Simulation summary

Q: What does rev-vdW-DF2 give for the step RhCl3* + Si* → RhCl2* + SiCl* on Rh(111) with a preadsorbed Si coverage of 9.9 nm⁻² (periodic surface cell of 1.01 square nanometres) (remark: this method missed its lab check on clean surfaces' barriers; a bond is so stretched that an adsorbate may be little more than its pieces; it may split as it lands)?
A: The transition-state energy relative to the separately adsorbed reactants is 0.51 eV.

Q: What does r2SCAN+rVV10//rev-vdW-DF2 give for the reaction Ir(EtCp)(chd)* + H* → Ir(chd)* + EtCpH* on Ir(100) (EtCpH: 1-ethylcyclopentadiene, chd: 1,3-cyclohexadiene) (remark: the same calculation in rev-vdW-DF2 missed its lab check; an adsorbed state has a lower form, perhaps behind a barrier; only an estimate, as no saddle converged)?
A: The transition-state energy relative to the separately adsorbed reactants is 0.02 eV.

Q: What does r2SCAN+rVV10//rev-vdW-DF2 give for the step Ru(CO)4* + O* → Ru(CO)3* + CO2* on Ru(0001) with a preadsorbed O coverage of 5.0 nm⁻² (periodic surface cell of 1.59 square nanometres) (remark: the same calculation in rev-vdW-DF2 missed its lab check on clean surfaces' barriers; a ligand is bound by another atom than usual; the barrier may be too low, as DFT didn't follow the whole path; DFT didn't follow the whole path)?
A: The transition-state energy relative to the separately adsorbed reactants is 1.84 eV.

Q: What does RPBE//rev-vdW-DF2 give for the reaction Al(CH3)2* + RuCl4* → Al(CH3)2Cl* + RuCl3* on Al/Ru-terminated RuAl(110)?
A: The transition-state energy relative to the separately adsorbed reactants is 0.85 eV.

Q: What does optB88-vdW//rev-vdW-DF2 give for the reaction Cu(dmap)2* + H* → Cu(dmap)* + Hdmap* on Al-terminated θ-CuAl2(001) precovered with 16.4 H per nm² (1.83 nm² cell, Hdmap: 1-dimethylamino-2-propanol, dmap: 1-dimethylamino-2-propoxide) (remark: the same calculation in rev-vdW-DF2 missed its lab check on clean surfaces' barriers; the surface itself rearranges; a bond is so stretched that an adsorbate may be little more than its pieces; the layer rearranges into a higher form than its reference, and a lower one may exist; an adsorbed state may be short-lived; it may split as it lands; the barrier may be far too high, as the path may not begin at the reactant's lowest pose; may include a further rebuilding of the surface)?
A: The transition-state energy relative to the separately adsorbed reactants is 3.55 eV.

Q: What does r2SCAN+rVV10//rev-vdW-DF2 give for the step BH3* + I* → BH2* + HI* on Mo(110) with a preadsorbed I coverage of 6.2 nm⁻² (periodic surface cell of 1.12 square nanometres) (remark: the same calculation in rev-vdW-DF2 missed its lab check on clean surfaces' barriers; the barrier may be too high, as the path starts above the reactants' lowest state)?
A: The transition-state energy relative to the separately adsorbed reactants is 2.20 eV and the reverse barrier height, E_b,rev, from products at infinite separation on the surface is 0.32 eV.

Q: What does optB88-vdW//rev-vdW-DF2 give for the reaction Pt(CH2CHCH2)2* + O* → Pt(CH2CHCH2)* + CH2CH(CH2)O* on the Pt(111) surface (remark: the same calculation in rev-vdW-DF2 missed its lab check; a much lower path may exist; only an estimate, as no saddle converged)?
A: The transition-state energy relative to the separately adsorbed reactants is 2.24 eV.

Task: estimate the optB88-vdW//rev-vdW-DF2 result for the SiCH3* + H* -> CH4* + Si* step on the W(110) slab (remark: the same calculation in rev-vdW-DF2 missed its lab check; only an estimate, as no saddle converged).
Answer: transition-state energy relative to the separately adsorbed reactants 1.64 eV

Q: What does RPBE//rev-vdW-DF2 give for the reaction Ti(N(CH3)2)3(Cp)* + H* → Ti(N(CH3)2)3* + CpH* on Si-terminated C49-TiSi2(021) (axes a < c < b) (remark: the path may rise further; only an estimate, as no saddle converged)?
A: The transition-state energy relative to the separately adsorbed reactants is 1.98 eV.

Q: What does RPBE//rev-vdW-DF2 give for the step in which adsorbed Si2H6 and adsorbed Cl react to give adsorbed SiH3SiH2 and adsorbed HCl on Si/Ti-terminated Ti5Si3(0001) (remark: the program warned about an electronic state; a much lower path may exist)?
A: The transition-state energy relative to the separately adsorbed reactants is 3.14 eV.

Q: What does RPBE//rev-vdW-DF2 give for the reaction NiH(tmeda)Cl* + H* → Ni(tmeda)Cl* + H2* on Al-terminated Ni2Al3(10-11) (tmeda: tetramethylethylenediamine)?
A: The transition-state energy relative to the separately adsorbed reactants is 1.47 eV.